Computed values

With r2SCAN with HSE06 band edges, we obtain for O-site F (F_O) in rubidium tungstate (space group C2/m) (site 4i at 0.41 0 0.65) a classical barrier height E_b for nonradiative h⁺ capture at q = 0 of 0.86 eV.
Calculations on Cs2Al2O(PO4)2 (space group P-1) (at 300 K) with r²SCAN yield a frequency at 50% cumulative lattice thermal conductivity of 98 cm^-1.